First-principles data

When RhCuRb2Br6 in Fm-3m, cubic is calculated with HSEsol, the computed E_gap is 1.10 eV.
We ran r²SCAN on Tl3Pt4Rb3 in Cmmm, orthorhombic and found that its shear modulus μ is 9 GPa and its Young modulus is 25 GPa.